Computed values

DFT-HSE06 run on cubic GaAs, Au replacing Ga (Au(Ga)), charge state -2 (remark: from a small supercell, whose images affect the defect strongly) finished: d(Au–As) for the 4 closest As atoms = 2.49 Å, radial force constant k_r between Au and each of its 4 nearest As neighbours = 5.3 eV/Å²